CaDyNi4 (F-43m), (111) face by RPBE => ΔE_N (RPBE) -0.91 eV
SmCo2B2 (I4/mmm), (001) surface by RPBE => ΔE_N (RPBE) -1.20 eV